Simulation summary

DFT-HSE06 run on Cs₂RbTaPo₄ [I4̄2m] finished: calculated electronic band gap = 1.81 eV
DFT-r2SCAN run on Y₆InS₄ [Cmcm] finished: calculated electronic band gap = 0.00 eV
r2SCAN+rVV10 run on C₁₂H₃₀I₄N₂ [C2/m] finished: calculated electronic band gap = 2.29 eV
GW (G₀W₀@r2SCAN) run on trirutile-type nickel tantalate finished: calculated electronic band gap = 3.96 eV